First-principles data

pyrochlore Lu₂V₂O₇ was studied in r²SCAN+U, where its E_form equals -3.18 eV per atom.